Computed values

r2SCAN run on amorphous In-Ga-Zn oxide (In:Ga:Zn = 1:3:6), Zn atom (neighbours O at 1.93, 1.99 and 2.00 Å; H at 1.65 Å; nearest metal Zn at 2.84 Å; 1.65 Å from the defect) at an O vacancy holding one H (charge -1; as H on metal; the missing O was bonded to 1 In, 1 Ga and 2 Zn; nearest metals Zn at 1.9 Å, Zn at 2.0 Å, Ga at 2.0 Å, In at 2.2 Å and Zn at 2.8 Å) (remark: such values missed their lab check; a learned potential made the glass; it may ionize in a larger cell; metals trap two of the electrons, and in HSE06 such forms are almost never as stable as charge +1) finished: C_Q(⁶⁷Zn) = 17.3 MHz, electric-field-gradient (EFG) asymmetry η = 0.38
LAK on r²SCAN geometries run on Ga-Zn-O in the amorphous phase (Ga:Zn at. ratio 1:5), Zn atom (bonded to 3 O and 1 H; to 4 O without the defect; 1.68 Å from the defect) at an O vacancy with one H 2.1 Å away (charge -1; as H on metal; the missing O was bonded to 1 Ga and 2 Zn; the metals nearest to the vacant site are Ga at 1.4 Å, Zn at 1.7 Å, Zn at 1.7 Å, Zn at 2.9 Å and Ga at 3.2 Å) (remark: such values missed their lab check; a learned potential made the glass; metals trap two of the electrons, and in HSE06 such forms are almost never as stable as charge +1; the sign means little, as η is near 1) finished: C_Q(⁶⁷Zn) = -21.4 MHz
LAK on r²SCAN geometries run on Ga-Zn-O in the amorphous phase (Ga:Zn at. ratio 1:1), Zn atom (bonded to 4 O; 2.46 Å from the defect) at interstitial H (charge +1; as a hydroxyl; nearest metals Zn at 2.5 Å, Ga at 2.5 Å, Ga at 2.5 Å, Ga at 2.6 Å and Zn at 2.8 Å) (remark: such values missed their lab check; a learned potential made the glass; includes a lasting rearrangement of the glass) finished: C_Q(⁶⁷Zn) = 20.3 MHz
HSE06 on r²SCAN geometries run on amorphous In-Ga-Zn oxide (In:Ga:Zn = 5:1:6), Zn atom (bonded to 4 O; 3.74 Å from the defect) at an O vacancy (charge 0; the missing O was bonded to 4 Zn; nearest metals Zn at 1.5 Å, Zn at 1.6 Å, Zn at 1.7 Å, Zn at 2.9 Å and Zn at 3.2 Å) (remark: such values missed their lab check; a learned potential made the glass) finished: C_Q(⁶⁷Zn) = 23.6 MHz
r²SCAN with semicore states run on Ga-Zn-O in the amorphous phase (Ga:Zn at. ratio 1:2), Zn atom (bonded to 4 O at 1.90 to 2.20 Å), quenched structure 3, no defects (remark: such values missed their lab check; a learned potential made the glass) finished: C_Q(⁶⁷Zn) = 23.0 MHz
HSE06 on r²SCAN geometries run on amorphous In-Zn oxide (In:Zn = 1:5), Zn atom (bonded to 3 O; to 4 O without the defect; 2.08 Å from the defect) at an O vacancy (charge 0; the missing O was bonded to 1 In and 3 Zn; nearest metals Zn at 1.7 Å, In at 1.8 Å, Zn at 2.1 Å, Zn at 2.2 Å and Zn at 3.2 Å) (remark: such values missed their lab check; a learned potential made the glass; includes a lasting rearrangement of the glass; the sign means little, as η is near 1) finished: C_Q(⁶⁷Zn) = 21.3 MHz
r2SCAN run on amorphous In-Zn oxide (In:Zn = 1:3), Zn atom (neighbours O at 1.87, 1.92, 2.03 and 2.48 Å; nearest metal In at 2.77 Å; 2.54 Å from the defect) at an O vacancy (charge +2; the missing O was bonded to 4 Zn; nearest metals Zn at 2.2 Å, Zn at 2.4 Å, Zn at 2.5 Å, Zn at 2.8 Å and Zn at 3.5 Å) (remark: such values missed their lab check; a learned potential made the glass; the sign means little, as η is near 1) finished: C_Q(⁶⁷Zn) = 39.6 MHz, electric-field-gradient (EFG) asymmetry η = 0.85
LAK on r²SCAN geometries run on In-Zn-O in the amorphous phase (In:Zn at. ratio 1:2), Zn atom (bonded to 4 O; 3.27 Å from the defect) at an O vacancy holding one H (charge +1; as H on metal; the missing O was bonded to 2 In and 2 Zn; nearest metals Zn at 1.9 Å, In at 2.1 Å, In at 2.2 Å, Zn at 2.7 Å and Zn at 3.4 Å) (remark: such values missed their lab check; a learned potential made the glass; includes a lasting rearrangement of the glass) finished: C_Q(⁶⁷Zn) = 13.3 MHz
r2SCAN run on amorphous InGaZnO_x (In/Ga/Zn molar ratio 1/2/1), Zn atom (bonded to 4 O and 1 H; to 4 O without the defect; 1.94 Å from the defect) at an O vacancy with one H 3.9 Å away (charge -1; as H on metal; the missing O was bonded to 1 In and 2 Ga; the metals nearest to the vacant site are In at 1.4 Å, Ga at 1.7 Å, Zn at 2.2 Å, Ga at 2.8 Å and Zn at 3.6 Å) (remark: such values missed their lab check; a learned potential made the glass; metals trap two of the electrons, and in HSE06 such forms are almost never as stable as charge +1) finished: C_Q(⁶⁷Zn) = -5.6 MHz, electric-field-gradient (EFG) asymmetry η = 0.36